DFT results

CdCsLiTe2 (I-4m2) by r²SCAN+rVV10 => mass per unit volume 5.05 g/cm^3, formation energy with respect to competing phases -48 meV/atom, crystal binding energy relative to isolated atoms 2.81 eV/atom
Zn2Sn2AsP3 (P3m1) by r2SCAN => calculated band gap 0.00 eV
MgSiTe3 (C2/m) by r²SCAN+rVV10 => calculated band gap 1.16 eV
FeNaO2 (Pmc21) by r²SCAN+U => formation enthalpy -1.77 eV/atom [observed: Na2Fe2O4 (phase not stated): formation enthalpy = -1330.5 kJ/mol (298 K)]
F4KRh (C2/c) by r2SCAN => formation enthalpy -2.27 eV/atom
K2O6S2 (P321) by r2SCAN => total magnetic moment per atom 0.00 μ_B/atom
Mg2PdPrSn (I4/mmm) by PBEsol (remark: 4f moments left out) => total magnetic moment per atom 0.00 μ_B/atom
MnO2V (R-3m) by r2SCAN => formation enthalpy -2.06 eV/atom